At the MACE-MPA-0 (machine-learned potential) level, tetragonal Ni2RhZn3 [P4/mmm] shows an elastic constant C44 of 94.73 GPa and a Poisson's ratio (Hill) of 0.332.

According to PET-OMAD-S (machine-learned potential), a neutral Al vacancy (next to 5 Al, 1 Cu and 4 Pt) in Pt2CuAl3 [P-4m2] (24-atom cell, from the pure elements) has a formation enthalpy of 2.80 eV.

According to r2SCAN+D3(BJ), a sheet of Hf2Zr2S5Te3 [Pm] (3 layers) (remark: doubtful) has a work function φ of 5.10 eV.

At the DFT-HSE06 level, orthorhombic Nb5Ni (010) [Cmmm] (13.2 Å film) shows a theoretical band-gap energy of 0.00 eV.

At the DFT-r2SCAN level, a neutral W-site vacancy in tetragonal V2W [I4/mmm] (27-atom cell) shows an electronic density of states near the Fermi level (within about 0.4 eV) of 1.234 states/eV per atom.

At the DFT-r2SCAN level, a neutral As-site vacancy (site 1 of 2) in hexagonal As2In3P [P63mc] (36-atom cell) (remark: doubtful) shows a total magnetic moment per cell of 0.333 μ_B and a largest single-site spin moment (m_max) of 0.039 μ_B.

At the DFT-PBEsol level, cubic AlNiRh2 (110) [Fm-3m] (4.2 Å film) shows an electronic density of states near the Fermi level (within about 0.2 eV) of 1.233 states/eV per atom, an electron spin polarization in an energy window around E_F of -32.05 % and a largest single-site spin moment (m_max) of 0.813 μ_B.

According to SCAN+rVV10, a neutral Al-on-Si antisite defect in trigonal Al6CoSi2 [P31m] (27-atom cell, from the pure elements) has a formation enthalpy of 0.34 eV.